Computed values

the tantalum vanadium oxide TaVO₅ (#107) (at 16 GPa) was studied in DFT-PBEsol, where its calculated smallest direct gap equals 0.426 eV. the potassium tantalum niobium oxide K₂TaNbO₆ (#160) was studied in revPBE (remark: doubtful: it includes the strain energy of another functional's geometry), where its formation energy equals -2.59 eV per atom. WTiSe₂Te₂ (#156) was studied in DFT-PBE (remark: doubtful: it includes the strain energy of another functional's geometry), where its formation energy equals -0.49 eV per atom. Within DFT-PBEsol, the nickel cobalt silicide NiCo₃Si₄ (#146) is found to have a density of states within about 0.2 eV of the Fermi level of 0.389 states/eV per atom. Hg2SSe (R-3m) was studied in MACE-MPA-0 (machine-learned potential), where its volume equals 23.3 Å³ per atom. In₃GaP₂As₂ (#25) was studied in LAK, where its formation energy equals -0.45 eV per atom. Within DFT-PBE, Ti2CN (R-3m) (-3% biaxial strain in the (0001) plane) is found to have a lattice constant a of 2.944 Å, a lattice constant c of 30.28 Å, a density of 5.337 g/cm³, a mean distance to the nearest neighbour of 2.104 Å, a shortest distance from N to its first shell of neighbours of 2.102 Å and a longest distance from N to its first shell of neighbours of 2.135 Å. Within EAM (force field), the Ti-Co-Ag-Al compound TiCoAgAl (#99) (-1.2% biaxial strain in the (001) plane) (remark: doubtful: it relaxed to a cell whose proportions differ from the given one's by over 8%; without LO-TO splitting) is found to have a highest zone-center phonon frequency of 279 cm⁻¹.